Calculated properties

Formula & Symmetry & Case & Theory & Remark & Result \\
\hline
monoclinic Ga$_{2}$O$_{3}$ & - & Be atom occupying a Ga lattice site ($\mathrm{Be_{Ga}}$), charge 0, spin 1/2, on the Ga site with 4 O at a mean 1.84 Å, about Cs symmetry, nucleus: O with 1 Be at 1.98 Å and 2 Ga at 2.09 Å, with the most spin & HSE06 & - & isotropic ¹⁷O HFCC -51.6 MHz; ¹⁷O anisotropic hfi parameter (A∥ − a)/2 -134 MHz; ¹⁷O quadrupolar coupling constant C$_{Q}$ -14.2 MHz; η 0.03; integrated spin magnetization in the atom's Voronoi volume 0.919 electrons; l = 0 projected spin population in the atom's PAW sphere 0.013 electrons \\
HfZrO$_{4}$ & P2$_{1}$, No. 4 & Re atom occupying a Hf lattice site ($\mathrm{Re_{Hf}}$), chemically ordered alloy & DD-RSH-CAM & a further charge may be stable & highest thermodynamically stable charge state 3 e; lowest charge state that is stable -5 e \\
monoclinic ZrO$_{2}$ & - & Ta–Sc complex ($\mathrm{Ta_{Zr}}$–$\mathrm{Sc_{Zr}}$), charge -1, spin 1/2, about C1 symmetry, nucleus: Zr with 7 O at 2.06 to 2.26 Å, 3.47 Å from the atom with the most spin & DD-PBE0 on HSE06 geometries & not checked against measurements & ⁹¹Zr quadrupole coupling constant C$_{Q}$ -21.9 MHz \\
β-ZrF4(-111) & - & ligand transfer F* + HCOOH → HCOO* + HF, which hands HCOO to a top Zr atom (originally bonded to 6 F), 1.80 nm² cell & rev-vdW-DF2//r²SCAN+rVV10 & r2SCAN+rVV10 missed its lab check on barriers; the barrier may be largely the molecule's release from another site; the saddle may be that of another motion & intrinsic activation energy (relative to the adsorbed reactant) 1.43 eV; ΔE$_{TS}$ (relative to the separated reactants) 0.40 eV; reverse reaction barrier with the products still adsorbed 0.00 eV \\
gaseous TiH(iPr)3 & - & name: hydridotriisopropyltitanium & binary-encounter-Bethe (BEB) theory on Hartree-Fock orbitals with an ωB97M-V threshold & not checked against measurements & total electron ionization cross section at 70 eV 28.6 Å²; total electron ionization cross section at 100 eV 27.8 Å²; total electron ionization cross section at 200 eV 22.0 Å²; total electron ionization cross section at 500 eV 12.9 Å²; total electron ionization cross section at 1000 eV 7.79 Å² \\
Zn-Si co-doped wurtzite AlN with 16.7% Zn and 16.7% Si on the cation sites & - & (0001) film, biaxial strain ε = -2%, one Al$_{32}$Zn$_{8}$Si$_{8}$N$_{48}$ quasirandom cell, lowest-lying unconstrained +P to −P path found, 48 f.u. & HSE06 on r²SCAN+rVV10 geometries & - & calculated band gap E$_{g}$ (at the transition state) 3.82 eV \\
RuSi & Pm$\bar{3}$m, No. 221 & unsupported (110) film with a thickness of 1.44 nm, made, conduction along [1$\bar{1}$0] at 300 K, 7 atomic planes thick & PBEsol + non-self-consistent spin-orbit coupling on rescaled r²SCAN geometries & not checked against measurements & ballistic conductance normalised to width 7.97 G₀/nm; Sharvin conductance per unit area 0.429 ×10¹⁵ S/m²; specific ballistic conductance (G/A) divided by its bulk value 0.995; σ/σ$_{bulk}$ (same constant τ) 0.699 \\
the reaction CHCCHC* → 2 CHC* on Rh(100) & - & - & rev-vdW-DF2 & - & C–C separation in the transition state of the bond undergoing scission 1.91 Å; transition-state imaginary-mode wavenumber with immobile slab atoms, sign dropped 314 cm-1; net QTAIM charge on the adsorbate in the transition state -0.78 e; change in forward activation energy on including zero-point energy -0.08 eV \\
BCl$_{3}$ on GaN(10$\bar{1}$0) with full OH coverage of the top Ga atoms and full H coverage of the top N atoms (one per atom) & - & molecularly adsorbed at 1.01 per nm² & HSE06-D3//r²SCAN+rVV10 & not checked against measurements; at best metastable, as a reacted form is lower in r2SCAN+rVV10; a bond of the surface opens & binding energy to the surface (negative if bound) -1.78 eV \\
W(110)-(2×1)-O (θ = 1/2, 3-fold hollow sites) & - & N atom (in H3N2; bonded to 2 H and N, and to W of the surface) of the adsorbed product of the step N2H4 → NHNH2* + H* (N2H4 dissociates at a bond to H), adsorbed at a surface density of 0.88 × 10¹⁴ per cm² & RPBE ΔSCF on r²SCAN+rVV10 geometries & not checked against measurements; the product may have lower forms & vacuum-referenced N 1s binding-energy shift (work function of the adsorbate-free surface added) vs. gas-phase N$_{2}$H$_{4}$ (N bonded to 2 H and N) -0.25 eV \\
V_O + 2 F near the a-HfO$_{2}$/a-Al$_{2}$O$_{3}$ interface & - & 0.1 Å into the a-Al$_{2}$O$_{3}$ from interface 1 & HSE06 & one site in one model; a metastable level; includes a wider rearrangement of the stack; involves a charge at which the stack's own anions bond to each other; its depth differs with its charge; this method missed its lab check & trap energy E$_{T}$ − E$_{V}$ for the +2/+1 transition, with respect to the a-HfO$_{2}$ valence band 1.58 eV \\
clean Ir(111) surface & - & band of the bend of IrH bonded to 9 Ir and Si (the higher in wavenumber of 2 such; one mode per cell) at the reacting site before the step SiH2Cl* → SiH2* + Cl* (earlier: SiH2Cl2 dissociates at its bond to Cl), 1.0 nm² surface cell & rev-vdW-DF2 & such values missed their lab check in r2SCAN+rVV10; one H had left the Si atom beforehand, which the equation doesn't show & ω$_{harm}$ 409 cm-1 \\
surface obtained by adding 1.2 Cl atoms per nm² to bare Al(111) & - & recoil ejection of AlCl from the surface, kick along the outward normal to the group fragment of 1 Al and 1 Cl as a whole, which has 6 Al-Al bonds to the surface and whose Al lies 2.18 Å below the highest atom, 0.83 nm² cell at 0 K, one trajectory after a recoil of 2.819 eV & r²SCAN molecular dynamics & - & kinetic energy of the fragment of 1 Al and 1 Cl along the normal (at 17.19 fs) 2.70 eV; kinetic energy of the fragment of 1 Al and 1 Cl along the normal (at 35.85 fs) 2.31 eV; kinetic energy of the fragment of 1 Al and 1 Cl along the normal (at 57.03 fs) 1.63 eV; kinetic energy of the fragment of 1 Al and 1 Cl along the normal (at 80.34 fs) 0.98 eV; kinetic energy of the fragment of 1 Al and 1 Cl along the normal (at 115.4 fs) 0.48 eV; kinetic energy of the fragment of 1 Al and 1 Cl along the normal (at 162.15 fs) 0.26 eV \\
hexagonal La2O3 & P-3m1 & Fe on La's site, in the growth that favours it most, with chemical potentials relative to the elements of -3.12 eV for Fe and -7.53 eV for La & r²SCAN with HSE06 band edges & not checked against measurements & E$_{f}$(q = -3, E$_{F}$ = E$_{VBM}$) 13.84 eV; defect formation energy E^f for a mid-gap Fermi level 1.26 eV \\
fcc Cu with interstitial B at its Σ5 (210)[001] symmetric tilt grain boundary & - & coverage of 1 B per 0.14 nm² of grain boundary, strained in tension perpendicular to the boundary at 0 K without Poisson contraction, 30-site bicrystal supercell with a smallest lateral dimension of 3.6 Å and boundaries separated by 12 Å & RPBE & not checked against measurements & change in peak tensile stress relative to the pristine grain boundary 10.8 % \\
clean InSb(110) & - & reaction AsH3(g) → AsH2* + H* (dissociative adsorption; AsH2 goes to the In atom and H to the Sb atom) at two bonded surface atoms (bare In and bare Sb), 1.80 nm² cell & rev-vdW-DF2//r²SCAN+rVV10 & r2SCAN+rVV10 missed its lab check on barriers & activation barrier from the adsorbed state 1.09 eV; energy of the transition state above the separated reactants 0.66 eV; backward reaction barrier 0.75 eV \\
amorphous In-Zn oxide (In:Zn = 1:5) & - & Zn atom (bonded to 4 O; 3.52 Å from the defect) at interstitial H (charge -1; as a hydroxyl; nearest metals Zn at 2.0 Å, Zn at 2.3 Å, Zn at 2.5 Å, Zn at 2.5 Å and Zn at 2.8 Å) & HSE06 on r²SCAN geometries & such values missed their lab check; a learned potential made the glass; it may ionize in a larger cell; metals trap two of the electrons, and in HSE06 such forms are almost never as stable as charge +1; the sign means little, as η is near 1 & ⁶⁷Zn quadrupolar coupling constant C_Q 19.0 MHz \\
isolated graphene monolayer & - & one impact of a neutral 50 eV Ar atom, 0° off normal, aimed 0.1 Å from the center of the most open top-layer hollow, initial line of flight 1.32 and 1.36 Å from two top C atoms, T$_{sub}$ = 0 K, depth w.r.t. the uppermost host atom (+ below, − above) & r²SCAN molecular dynamics & one trajectory, not a mean & projectile kinetic energy at 41.2 fs 0.26 eV; projectile kinetic energy at 81.8 fs 0.25 eV; projectile kinetic energy at 115.4 fs 1.31 eV; projectile kinetic energy at 137.8 fs 1.80 eV; projectile kinetic energy at 158.7 fs 2.00 eV; projectile kinetic energy at 178.9 fs 2.03 eV \\
low quartz (SiO$_{2}$) & - & O–Zr complex ($\mathrm{O_{i}}$–$\mathrm{Zr_{Si}}$), charge -1, spin 1/2, about C1 symmetry, nucleus: Zr with 5 O at 1.95 to 2.06 Å, part of the defect, 2.06 Å from the atom with the most spin & HSE06 & the isotropic part is numerically unsure by about 3 MHz; the isotropic part lacks core polarization & ⁹¹Zr principal hyperfine coupling constant of smallest magnitude 23.0 MHz; zirconium-91 principal hyperfine coupling (intermediate in magnitude) 23.9 MHz; ⁹¹Zr principal hyperfine coupling constant of largest magnitude 26.2 MHz \\
unpassivated Cu$_{2}$O(111) surface & - & reaction Cu* + CF3COOH(g) → Cu vacancy holding 1 H + Cu(CF3COO)(g) at a top Cu atom (originally bonded to 1 O), 1.24 nm² supercell & r²SCAN+rVV10 & this method missed its lab check on which materials etch; its electronic state is in doubt & overall reaction energy per atom removed 2.28 eV \\
an N dangling bond (backed by three Ga) near the interface of Al2SiO5 on GaN(0001) & - & 1.0 Å into the GaN from interface 2, the N face, (000-1), of GaN against Al2SiO5, total charge 0, reaction: N-H + H′2 → N-H′ + HH′ & r²SCAN+rVV10 & one path at one site in one model; not checked against measurements & activation barrier in the forward direction 2.14 eV; activation energy for the reverse reaction, E$_{a}$,r 2.14 eV; E$_{FS}$ − E$_{IS}$ 0.00 eV \\
gaseous Rh(SiHCl2)(PF3)2 & - & - & ωB97X-D3(BJ) & - & electric dipole moment 1.03 D \\
Ge-Ge bond cleavage by HF in the germanium cluster model GeH$_{2}$(GeH$_{3}$)-GeH$_{3}$ in water & - & 1 extra explicit H2O, etchant concentration 1 mol/L, direct, adduct-free & ωB97M-V/SMD//B3LYP-D4 & this method missed its lab check & G(reactant complex) − G(separated reactants) at 25 °C 24.8 kJ/mol; free energy of the activated complex relative to the isolated reactants, Ge-F bond forming as the Ge-Ge bond breaks with H transfer, 25 °C 201.1 kJ/mol; relative Gibbs energy of the post-reaction complex (25 °C, separated reactants as zero) 23.3 kJ/mol \\
rhombohedral InGaZnO$_{4}$ (R3m) with B substituting for 11.1% of the Zn (1.4×10²¹ dopants per cm³) & - & crystalline, Ga and Zn in distinct layers, ordered neutral dopants, lattice constants fixed at pristine r2SCAN values, dopant site symmetry m, SOC neglected & r²SCAN & the same calculation in HSE06 missed its lab check; another form is close in energy, and other methods may prefer it & Fermi level position with respect to the valence band edge (E$_{F}$ − E$_{v}$) 3.076 eV; shift of the absorption edge to higher energy 1.340 eV; electron conductivity effective mass 0.476 m_e; bare plasma energy 1.99 eV \\